With Boltzmann equation in r2SCAN, with Na's mass set to 6.9, we obtain for O3-NaScO2 (R-3m) (temperature: 300, grain: 20, mass of: Na, mass: 6.9) a mean lattice thermal conductivity in grains of 20 nm at 300 K by the Boltzmann equation in r2SCAN, with one element's mass changed of 8.90 W/(m K).
Calculations on CaGa$_2$ (#194) with first-order quasi-harmonic phonons in HSE06 (with r2SCAN's k-mesh correction) yield a share of the positive part of the expansion at 300 K that modes with a negative Grüneisen parameter cancel, by HSE06 of 0.00 %.
Calculations on Nd$_2$Ni$_2$In (#127) with r2SCAN+rVV10 yield a density of 8.17 g/cm³, an energy above competing phases of 21 meV/atom and a states at Fermi level of 0.63 per eV per atom.
Calculations on alumotantite (AlTaO$_4$) with G0W0@r2SCAN (with r2SCAN's spin-orbit coupling added) yield a calculated least direct gap by G0W0 with spin-orbit coupling of 5.61 eV and a calculated excess of the least direct gap over the band gap by G0W0 with spin-orbit coupling of 0.13 eV.
With r2SCAN+U, we obtain for MgVO$_2$ (#166) (remark: without LO-TO splitting) a highest zone-center phonon of 573 cm-1.
With G0W0@r2SCAN (with r2SCAN's spin-orbit coupling added), we obtain for Mg2Cd3Se5 (I-4m2) a calculated least direct gap by G0W0 with spin-orbit coupling of 2.58 eV and a calculated excess of the least direct gap over the band gap by G0W0 with spin-orbit coupling of 0.00 eV.
With Boltzmann equation in the hybrid HSE06, we obtain for tetragonal rutile SnO$_2$ (temperature: 300) a mean lattice thermal conductivity at 300 K by the Boltzmann equation in HSE06 of 46.87 W/(m K), a lattice thermal conductivity in its worst direction at 300 K by the Boltzmann equation in HSE06 of 39.70 W/(m K), a ratio of the best direction's lattice thermal conductivity to the worst's at 300 K by the Boltzmann equation in HSE06 of 1.54, a mean width of the phonons, as a share of their frequency, at 300 K by the Boltzmann equation in HSE06 of 0.69 % and a share of the lattice thermal conductivity that is tunnelling between modes at 300 K by the Boltzmann equation in HSE06 of 0.36 %. Measurements on it find a thermal conductivity of 30.3 W/(m K) (ceramic, 311 K, 98% SnO2, bulk density 6.62 g/cm3).
Calculations on chalcopyrite CuBSe$_2$ with DFT (r2SCAN) yield a lattice thermal conductivity in its best direction at 300 K by the Boltzmann equation in r2SCAN of 7.91 W/(m K).
Calculations on Ca$_3$La$_2$Ge$_3$O$_{12}$ (#230) with DFT (r2SCAN) yield a volume of 14 Å³/atom.
Calculations on Na2ZnSiTe4 (I-42m) with r2SCAN's bands fitted to HSE06's (with spin-orbit coupling) yield a band gap of the bands used, in HSE06 with spin-orbit coupling of 1.04 eV.
Calculations on Y$_3$ScO (#221) with DFT (r2SCAN) yield a magnetic moment of 0.0 μB/atom.
Calculations on AlGeTe (#166) with r2SCAN+rVV10 yield a static dielectric constant of 10.
Calculations on cubic spinel ZnIn$_2$S$_4$ (temperature: 300) with Boltzmann equation in r2SCAN yield a mean lattice thermal conductivity at 300 K by the Boltzmann equation in r2SCAN of 6.42 W/(m K), a lattice thermal conductivity in its worst direction at 300 K by the Boltzmann equation in r2SCAN of 6.42 W/(m K), a ratio of the best direction's lattice thermal conductivity to the worst's at 300 K by the Boltzmann equation in r2SCAN of 1.00, a mean width of the phonons, as a share of their frequency, at 300 K by the Boltzmann equation in r2SCAN of 2.64 % and a share of the lattice thermal conductivity that is tunnelling between modes at 300 K by the Boltzmann equation in r2SCAN of 5.56 %.
Calculations on a (11$\bar{3}$) slab of Mg$_2$Ag$_5$ (#15) with DFT (r2SCAN) yield a surface energy of 1.0 J/m2.
Calculations on DyNi4Si (Cmmm) with r2SCAN, with independent particles yield a film's extinction coefficient k at 365 nm of 2.27 and a film's refractive index n at 365 nm of 1.77.
With Boltzmann equation in r2SCAN+U, we obtain for O'3-NaNiO2 (C2/m) (remark: without scattering by spins) a ratio of the best direction's lattice thermal conductivity to the worst's at 300 K by the Boltzmann equation in r2SCAN+U of 3.62, a lattice thermal conductivity in its worst direction at 300 K by the Boltzmann equation in r2SCAN+U of 8.34 W/(m K), a mean lattice thermal conductivity at 300 K by the Boltzmann equation in r2SCAN+U of 17.28 W/(m K) and a mean lattice thermal conductivity in r2SCAN+U at 300 K in grains of 20 nm of 8.64 W/(m K).
With DFT (r2SCAN), we obtain for ScMg$_2$Rh$_3$ (#164) a magnetic moment of 0.0 μB/atom.
With Boltzmann equation in the hybrid HSE06, we obtain for MgB$_2$O$_4$ (#60) (temperature: 300) a mean lattice thermal conductivity at 300 K by the Boltzmann equation in HSE06 of 6.68 W/(m K), a lattice thermal conductivity in HSE06 at 300 K in the worst direction of 3.70 W/(m K), a ratio of the lattice thermal conductivity in HSE06 at 300 K in the best direction to that in the worst of 3.28, a mean width of the phonons, as a share of their frequency, in HSE06 at 300 K of 2.2 % and a share of the lattice thermal conductivity that is tunnelling between modes at 300 K by the Boltzmann equation in HSE06 of 8.92 %.
Calculations on SrSnTeO6 (P312) with hybrid DFT (HSE06) yield a magnetic moment of 0.0 μB/atom.
Calculations on a (102) slab of Zn$_3$BeS$_4$ (#121) with r2SCAN+rVV10 yield a surface energy of 0.7 J/m2.
With DFT (r2SCAN), we obtain for a (105) slab of Hf$_3$CN$_2$ (#71) a work function of 2.3 eV.
Calculations on RbCu$_2$VS$_4$ (#40) with DFT (r2SCAN) yield a lattice thermal conductivity in its best direction at 300 K by the Boltzmann equation in r2SCAN of 1.31 W/(m K) and a rise in the lattice thermal conductivity in r2SCAN at 300 K with one isotope of each element of 0.63 %.
With r2SCAN+rVV10, we obtain for Hf2Se (Pnnm) (wavelength: 633, thickness: 10) a mean absorption of a small sphere in water from 400 to 700 nm of 13.5 μm² per μm³, a mean absorption of a small sphere in water from 700 to 1350 nm of 5.1 μm² per μm³ and a mean ε2 of the transitions between bands from 800 to 2500 nm of 32.4.
With r2SCAN+rVV10, we obtain for Mg$_4$CdTe$_5$ (#82) a calculated band gap of 2.7 eV.
Calculations on the (100) surface of GaTa3O9 (Pmc21) with DFT (r2SCAN) (remark: may be polar) yield a surface energy of 1.6 J/m2.
With r2SCAN+rVV10, we obtain for the (01-13) surface of 1T-SiTe2 (P-3m1) a surface energy of 0.2 J/m2.
With Boltzmann equation in PET-OMat, on a structure that the potential relaxed and DFT didn't, we obtain for Sc$_4$V$_2$O$_9$ (#165) (temperature: 300, grain: 50) (remark: without scattering by spins) a lattice thermal conductivity along b at 300 K by the Boltzmann equation in a learned potential of 7.74 W/(m K), a lattice thermal conductivity along c at 300 K by the Boltzmann equation in a learned potential of 8.12 W/(m K) and a mean lattice thermal conductivity in grains of 50 nm at 300 K by the Boltzmann equation in a learned potential of 5.05 W/(m K).
Calculations on antiperovskite Er$_3$InN (wavelength: 555, thickness: 200) with DFT (PBEsol) yield a contrast of the reflectance between polarisations at 555 nm of 0 points.
With r2SCAN+U, we obtain for Cu3V2O8 (P21/c) a shear modulus of 46 GPa and a Young's modulus of 117 GPa.
With r2SCAN+rVV10, we obtain for Y$_2$PbTe (#123) (temperature: 300) a share of the heat-carrying phonons' scattering that is by four-phonon collisions at 300 K by the Boltzmann equation in r2SCAN of 12.0 % and a free path beyond which half of the heat is carried at 300 K by the Boltzmann equation in r2SCAN of 55.9 nm.
Calculations on YAgO2 (P63/mmc) with DFT (r2SCAN) yield a bulk modulus of 116 GPa.
With r2SCAN+rVV10, we obtain for MgPdTe (#216) a shear modulus of 25 GPa and a Young's modulus of 68 GPa.